Compound & Symmetry & experiment & Theory & Remark & Result \\
\hline
Cu$_3$BaO$_4$ & P4/mmm, #123 & - & r²SCAN & the magnetic order is undecided & net magnetic moment μ 0.00 μ_B/atom \\
Os$_2$Si$_3$ & P$\bar{3}$m1, #164 & Os2Si3 (Pbcn): formation enthalpy -49.5 kcal/mol (298 K) & r²SCAN & - & formation enthalpy -0.17 eV per atom \\
IrMg$_2$Li$_3$O$_6$ & C2/m, #12 & - & r²SCAN & - & net magnetic moment μ 0.00 μ_B/atom \\
CrInF$_3$ & P3$_1$21, #152 & - & r2SCAN+rVV10 & - & calculated E$_{gap}$ 0.47 eV \\
rhombohedral Sn$_2$K$_2$O$_3$ & - & density 3.98 g/cm³ (rhombohedral) & r2SCAN+rVV10 & - & density 4.16 g/cm3; ΔE vs. competing phases 8 meV atom⁻¹; cohesive energy of the solid 4.10 eV per atom \\
BaHfF6 & R-3 & - & r²SCAN & - & net magnetic moment μ 0.00 μ_B/atom \\
Mn$_3$NiY$_4$O$_{12}$ & P$\bar{1}$, #2 & - & r2SCAN+U & - & formation enthalpy -2.95 eV per atom \\
Mn$_7$Cu$_4$O$_{16}$ & P2/m, #10 & - & r²SCAN & - & formation enthalpy -1.67 eV per atom \\
BiRaO$_2$I & Cmcm, #63 & - & r2SCAN+rVV10 & - & density 7.53 g/cm3; ΔE vs. competing phases -103 meV atom⁻¹; cohesive energy of the solid 4.28 eV per atom \\
Au$_3$BiS$_3$ & R$\bar{3}$c, #167 & - & r2SCAN+D4 & - & calculated E$_{gap}$ 0.00 eV \\
CsPb2InO6 & Cmcm & - & HSE06 & - & calculated E$_{gap}$ 2.86 eV \\
Ir$_4$SrKSi$_4$ & P4/mmm, #123 & - & r²SCAN & - & modulus of rigidity (G) 61 GPa; Young modulus 138 GPa \\